Simulation summary

Q: What does r2SCAN on r2SCAN+rVV10 geometries give for a Cl atom (in ClMoO2; bonded to Mo) of the adsorbed product of the step O-H* + MoO2Cl2 → O-MoO2Cl* + HCl on hydroxylated hexagonal La2O3(0001), with 10.0 OH per nm² (coverage 0.83 per nm²) (remark: one of several forms of this termination; the surface is metastable, as it has a lower form; the product may have lower forms)?
A: The ground-state partial charge on Cl from Bader analysis is -0.66 e.

Task: estimate the r2SCAN on r2SCAN+rVV10 geometries result for a Cl atom (bonded to H) of gaseous hydrogen chloride (HCl) (isolated molecule).
Answer: ground-state partial charge on Cl from Bader analysis -0.34 e and net Bader charge of the core-ionized chlorine atom, core-hole charge included 0.32 e

Q: What does r2SCAN on r2SCAN+rVV10 geometries give for a Cl atom (in AlCl2; bonded to Al; accepting an H bond from N; one of 2 alike) of the adsorbed product of the step N-H* + AlCl3 → N-AlCl2* + HCl on (0001) surface of β-Si₃N₄ with NH₂ and NH coverages of 6.0 and 6.0 nm⁻² (coverage 0.67 per nm²) (remark: the product may have lower forms)?
A: The ground-state partial charge on Cl from Bader analysis is -0.83 e, the net Bader charge of the core-ionized chlorine atom, core-hole charge included is 0.00 e, the change in adsorbate Bader electron population from the ground state to the core-hole state (overestimates electron transfer) is 0.16 and the max–min spread in initial-state Cl 2p3/2 chemical shifts among like atoms is 0.26 eV.

Task: estimate the r2SCAN on r2SCAN+rVV10 geometries result for a Cl atom (bonded to 3 Mo of the surface; one of 2 alike) of the adsorbed product of the step MoCl4* → MoCl3* + Cl* (earlier: MoCl5 dissociates at its bond to Cl) on bare Mo(110) (coverage 0.89 per nm²) (remark: the product may have lower forms).
Answer: ground-state partial charge on Cl from Bader analysis -0.62 e, net Bader charge of the core-ionized chlorine atom, core-hole charge included -0.10 e, change in adsorbate Bader electron population from the ground state to the core-hole state (overestimates electron transfer) 0.57 and max–min spread in initial-state Cl 2p3/2 chemical shifts among like atoms 0.06 eV

Q: What does r2SCAN on r2SCAN+rVV10 geometries give for a Cl atom (in Cl3Si; bonded to Si, and to Ir of the surface) of reacted SiCl4 (split into Cl3Si (on Ir) and Cl (on Ir)) on bare Ir(111) (coverage 0.98 per nm²) (remark: other products may be lower)?
A: The ground-state partial charge on Cl from Bader analysis is -0.62 e, the net Bader charge of the core-ionized chlorine atom, core-hole charge included is -0.06 e and the change in adsorbate Bader electron population from the ground state to the core-hole state (overestimates electron transfer) is 0.69.

Q: What does r2SCAN on r2SCAN+rVV10 geometries give for a Cl atom (bonded to Al, and to Ru of the surface) of intact adsorbed AlCl3 on Ru(0001) slab with an ordered (2×2) overlayer of O adatoms in threefold hcp positions (¼ monolayer) (coverage 0.99 per nm²)?
A: The ground-state partial charge on Cl from Bader analysis is -0.69 e, the net Bader charge of the core-ionized chlorine atom, core-hole charge included is -0.06 e and the change in adsorbate Bader electron population from the ground state to the core-hole state (overestimates electron transfer) is 0.36.

Q: What does DFT-r2SCAN give for Cl interstitial migration in nickel monosilicide (Pnma) (at rest Cl takes a site of Si and pushes that atom out, at the highest saddle for diffusion in three dimensions, Cl next to 3 Ni and 2 Si, host Si displaced off the lattice sites)?
A: The Bader charge on Cl is -0.69 e and the Cl Bader volume is 14.7 Å^3.

Task: estimate the r2SCAN on r2SCAN+rVV10 geometries result for a Cl atom (bonded to B; one of 3 alike) of gaseous boron trichloride (BCl3) (isolated molecule).
Answer: ground-state partial charge on Cl from Bader analysis -0.69 e and net Bader charge of the core-ionized chlorine atom, core-hole charge included 0.07 e

Q: What does r2SCAN on r2SCAN+rVV10 geometries give for a Cl atom (bonded to 3 Cu of the surface; one of 2 alike) of the adsorbed product of the step MoO2Cl* → MoO2* + Cl* (earlier: MoO2Cl2 dissociates at its bond to Cl) on bare Cu(111) (coverage 1.14 per nm²) (remark: the product may have lower forms)?
A: The ground-state partial charge on Cl from Bader analysis is -0.50 e, the net Bader charge of the core-ionized chlorine atom, core-hole charge included is -0.01 e, the change in adsorbate Bader electron population from the ground state to the core-hole state (overestimates electron transfer) is 0.59 and the max–min spread in initial-state Cl 2p3/2 chemical shifts among like atoms is 0.07 eV.

Q: What does DFT-r2SCAN give for Cl_Te at the ISF on the (111) plane in zinc telluride (F-43m) (charge +1)?
A: The chlorine Bader net charge at the nearest site to the fault plane is -0.69 e, the distance between chlorine and its closest atom, for Cl on the site nearest the fault plane is 2.591 Å, the QTAIM charge of Cl at a site remote from the fault is -0.69 e and the Cl nearest-neighbour distance far from the fault plane is 2.604 Å.

Task: estimate the r2SCAN on r2SCAN+rVV10 geometries result for a Cl atom (in CH3Cl3Ta; bonded to Ta; accepting an H bond from O; one of 3 alike) of the adsorbed product of the step O-TaCl4* + AlMe3 → O-TaMeCl3* + AlMe2Cl (earlier: TaCl5 binds at O-H and loses Cl as HCl) on α-cristobalite SiO₂(101) surface with 4.9 single silanol groups per nm² (coverage 0.61 per nm²) (remark: the product may have lower forms).
Answer: ground-state partial charge on Cl from Bader analysis -0.57 e, net Bader charge of the core-ionized chlorine atom, core-hole charge included 0.08 e, change in adsorbate Bader electron population from the ground state to the core-hole state (overestimates electron transfer) 0.14 and max–min spread in initial-state Cl 2p3/2 chemical shifts among like atoms 0.25 eV

Q: What does r2SCAN on r2SCAN+rVV10 geometries give for a Cl atom (bonded to Mo, and to Hf of the surface) of intact adsorbed MoO2Cl2 on surface-fluorinated monoclinic HfO₂(001) bearing 7.6 bridging fluorine atoms per square nanometer (coverage 0.95 per nm²) (remark: one of several forms of this termination; the surface is metastable, as it has a lower form; partly dissociated, with a bond stretched by over 18%)?
A: The ground-state partial charge on Cl from Bader analysis is -0.60 e, the net Bader charge of the core-ionized chlorine atom, core-hole charge included is 0.07 e and the change in adsorbate Bader electron population from the ground state to the core-hole state (overestimates electron transfer) is 0.21.